Crystal; Symmetry; Case; Theory; Remark; Result; observed
Y2PdGa intermetallic; P4/mmm; (1 1 0) slab, film 9.9 angstroms in thickness; DFT-HSE06; -; calculated VBM–CBM gap 0.0 eV; -
CsKIn2Pb2; P4mm; neutral K vacancy, 24-atom cell, from the pure elements; DFT-HSE06; doubtful: it includes the strain energy of another functional's geometry; defect formation energy 1.2 eV; -
RbO8 (rubidium oxide); P-1; -; DFT (LDA); -; D(E) averaged from about 0.4 eV below to about 0.4 eV above E_F 0.339 states/eV per atom; -
delafossite PdCoO2; R-3m; neutral antisite Co on the Pd sublattice, simulation box of 28 atoms; PBEsol+SOC; -; "D(E) averaged from about 0.4 eV below to about 0.4 eV above E_F 0.508 states/eV per atom; M_tot per cell 1.609 μB; maximum spin magnetic moment on a single atom 1.602 μB; maximum absolute site-resolved orbital moment m_orb 0.238 μB"; -
BaB6; Pm-3m; (110) surface, 9.0 Å film; vdW-DF3-opt1; doubtful: it includes the strain energy of another functional's geometry; E_surf 2.9 J m⁻²; -
CsCl-type CoSi; -; substitutional W on the Co site, substituted fraction x = 1/16; PET-OMat-S (machine-learned potential); -; substitutional energy 1.2 eV; -
NbW3S4Te4; Pm; substitutional Se on the S site (site 2 of 4), substituted fraction x = 1/8; r2SCAN+D3(BJ); -; "unit-cell edge length a 5.870 Å; b-axis lattice constant 3.397 Å; cell length c 13.54 Å; average of the 3 shortest interatomic distances from the doping site 2.581 Å; lattice volume change on a per-atom basis 1.012 %"; -
Sr3ZrFe2O9; P-3m1; neutral Fe vacancy, 45-atom cell, from the pure elements; BEEF-vdW; doubtful: it includes the strain energy of another functional's geometry; defect formation energy 5.3 eV; -
Y2Pd2In intermetallic; P4/mbm; substitutional Li on the Pd site, substituted fraction x = 1/12; DFT-r2SCAN; -; substitutional energy 1.7 eV; -
zinc blende CdS; -; substitutional Si on the Cd site, substituted fraction x = 1/16; DFT-PBEsol; -; substitutional energy 2.2 eV; -
ordered InP0.125As0.75Sb0.125; Cm; neutral antisite In on the As sublattice (site 3 of 6), 32-atom cell, μ_i = μ_i(pure element); r2SCAN+D4; doubtful: it includes the strain energy of another functional's geometry; defect formation energy 2.0 eV; -
NaInSi2O6 pyroxene; -; (0 0 1) slab, film 10.3 angstroms in thickness; r2SCAN+D3(BJ)+SOC; -; ionization potential (IP) 5.9 eV; -
cubic perovskite SrTiO3; -; substitutional Se on the O site, substituted fraction x = 1/24; HISS; doubtful: the cell's symmetry or starting geometry may have kept it from a lower structure; "calculated largest spacing between adjacent energy levels near the Fermi level 3.014 eV; calculated E_gap (HOMO-LUMO) 3.014 eV"; undoped SrTiO3 (perovskite, Pm-3m): band gap = 3.27 eV
ordered In0.625Al0.375P0.375As0.625; Pm; neutral vacancy on the P sublattice (next to 1 Al and 3 In), simulation box of 32 atoms; r2SCAN+D3(BJ)-ATM; doubtful; "M_tot per cell 0.333 μB; maximum spin magnetic moment on a single atom 0.037 μB"; -
ordered Cd0.25Zn0.75Se0.5Te0.5; R3m; (11-20) slab, film 4.2 angstroms in thickness; r2SCAN+D4; -; E_surf 0.3 J m⁻²; -
Hf4InC2Sb; P-6m2; (11-20) slab, film 8.3 angstroms in thickness; HSEsol; doubtful: it includes the strain energy of another functional's geometry; E_surf 2.2 J m⁻²; -
LaNiCuSi2; P4/nmm; -; PET-OMat-S (machine-learned potential); -; "single-crystal elastic constant C44 84.18 GPa; VRH Poisson's ratio 0.263; longitudinal sound velocity v_l (polycrystalline) 5.590 km/s; v_t (polycrystal) 3.172 km/s; Debye temperature from elastic constants 411.6 K"; -
Bi2InS4I; C2/m; -; DFT-r2SCAN; -; formation enthalpy -0.6 eV per atom; -
Zr3Au2Zn4 intermetallic; C2/m; -; DFT-PBEsol; -; "D(E) averaged from about 0.2 eV below to about 0.2 eV above E_F 0.577 states/eV per atom; G_H 56.27 GPa; Young's modulus (Voigt–Reuss–Hill average) 147.3 GPa; VRH Poisson's ratio 0.308; longitudinal sound velocity v_l (polycrystalline) 4.474 km/s; v_t (polycrystal) 2.355 km/s"; -
Y6Rh5Cu; Cmmm; (010) surface, 21.5 Å film; DFT-HSE06; doubtful: it includes the strain energy of another functional's geometry; E_surf 1.3 J m⁻²; -
Zr3NbTe8; R-3m; sheet, 2 layers; HSE06+D3(BJ); doubtful; D(E) averaged from about 0.2 eV below to about 0.2 eV above E_F 0.207 states/eV per atom; -
Na2MgSnSe4; I-4; -; DFT-r2SCAN; -; CBM effective mass 0.31 m0; -
stannite Cu2CdSnS4; I-42m; substitutional Au on the Cu site, substituted fraction x = 1/8; r2SCAN+rVV10; -; substitutional energy 1.0 eV; -
Rh7Sn; Fm-3m; Si substituting for Sn, 1 in 4; r2SCAN+SOC; -; D(E) averaged from about 0.4 eV below to about 0.4 eV above E_F 1.030 states/eV per atom; -